First-principles data

Q: What does r2SCAN+D3(BJ) give for Zn2Cd2Se3Te in C2 (remark: doubtful: it includes the strain energy of another functional's geometry)?
A: The enthalpy of formation is -0.7 eV atom⁻¹.

Q: What does DFT (LDA) give for TiPdIrAu in I-4m2 (remark: doubtful: it includes the strain energy of another functional's geometry)?
A: The enthalpy of formation is -0.5 eV atom⁻¹.

Q: What does DFT-HSE06 give for Cd5S4Te in I-4m2 (remark: doubtful: it includes the strain energy of another functional's geometry)?
A: The enthalpy of formation is -0.7 eV atom⁻¹.

Q: What does DFT-HSE06 give for Rh2CuV in Fm-3m?
A: The enthalpy of formation is -0.4 eV atom⁻¹.

Q: What does MACE-MPA-0+D3(BJ) (machine-learned potential) give for Rh4As4Se3S in Cm?
A: The enthalpy of formation is -0.6 eV atom⁻¹.

Task: estimate the DFT-PBEsol result for Nb2Ta3MoC3 in P3m1.
Answer: enthalpy of formation -0.6 eV atom⁻¹

Task: estimate the SevenNet-0 (machine-learned potential) result for Ta4Sr2Pb5BaO18 in P-6.
Answer: enthalpy of formation -2.4 eV atom⁻¹

Task: estimate the WC result for SrInZn2Ga in Imm2.
Answer: enthalpy of formation -0.3 eV atom⁻¹

Q: What does SevenNet-0 (machine-learned potential) give for In4AlSb5 in I-4?
A: The enthalpy of formation is -0.1 eV atom⁻¹.

Task: estimate the DFT (LDA) result for Ti4IrCu in P4/mmm.
Answer: enthalpy of formation -0.4 eV atom⁻¹

Q: What does DFT-HSE06 give for Pt7Co in Fm-3m (remark: doubtful)?
A: The enthalpy of formation is -0.3 eV atom⁻¹.

Q: What does DFT-HSE06 give for FrPdSe2 in Cmcm?
A: The enthalpy of formation is -0.6 eV atom⁻¹.

Q: What does rSCAN give for BiInBa in P3m1?
A: The enthalpy of formation is -0.7 eV atom⁻¹.

Q: What does DFT (LDA) give for CsSbSTe in R3m?
A: The enthalpy of formation is -0.7 eV atom⁻¹.

Q: What does DFT-r2SCAN give for Pd2Mg3 in P-3m1?
A: The enthalpy of formation is -0.5 eV atom⁻¹.

Q: What does vdW-DF-cx give for BiTlO4 in Cmmm (remark: doubtful: the cells may differ in a second way, such as a distortion that only some of them made, so their differences needn't come from the stated change)?
A: The enthalpy of formation is -0.8 eV atom⁻¹.

Task: estimate the MS1 result for IrCa2H5 in I4mm.
Answer: enthalpy of formation -0.6 eV atom⁻¹

Q: What does PET-OMat-S (machine-learned potential) give for Zn3HgSe3Te in P3m1?
A: The enthalpy of formation is -0.5 eV atom⁻¹.

Q: What does PET-OMat-S (machine-learned potential) give for Cd6SeTe5 in P3m1?
A: The enthalpy of formation is -0.5 eV atom⁻¹.

Task: estimate the DFT-HSE06 result for Nb2SiP in P4mm.
Answer: enthalpy of formation -0.6 eV atom⁻¹

Task: estimate the r2SCAN+SOC result for Nb3TaCN in Imm2.
Answer: enthalpy of formation -0.7 eV atom⁻¹

Task: estimate the SCAN result for TiNb2CoIr2Al6 in Cmmm (remark: doubtful: it includes the strain energy of another functional's geometry).
Answer: enthalpy of formation -0.7 eV atom⁻¹

Task: estimate the DFT-PBEsol result for VTa3C2 in Pm.
Answer: enthalpy of formation -0.6 eV atom⁻¹

Q: What does DFT-PBEsol give for SnHgAsSb in I212121?
A: The enthalpy of formation is 0.0 eV atom⁻¹.

Task: estimate the PET-OMat-S (machine-learned potential) result for ZnAu2Ni in P4mm.
Answer: enthalpy of formation -0.1 eV atom⁻¹

Q: What does DFT-PBEsol give for Zn4TiZr in F-43m?
A: The enthalpy of formation is -0.3 eV atom⁻¹.

Q: What does MS-B86bl give for palmierite-type strontium orthovanadate?
A: The enthalpy of formation is -2.8 eV atom⁻¹.

Q: What does DFT (LDA) give for AgPtRhNb in I-4m2?
A: The enthalpy of formation is -0.4 eV atom⁻¹.

Task: estimate the r2SCAN+D3(BJ)-ATM+SOC result for Hg4CdS3Te2 in Cm (remark: doubtful: it includes the strain energy of another functional's geometry).
Answer: enthalpy of formation -0.3 eV atom⁻¹

Q: What does DFT-r2SCAN give for Ga2NiZr6 in P-62m?
A: The enthalpy of formation is -0.5 eV atom⁻¹.

Task: estimate the MACE-MPA-0 (machine-learned potential) result for calcium scandate in P21/m.
Answer: enthalpy of formation -3.5 eV atom⁻¹

Q: What does DFT-r2SCAN give for HgCdMg2Te4 in Pm?
A: The enthalpy of formation is -0.6 eV atom⁻¹.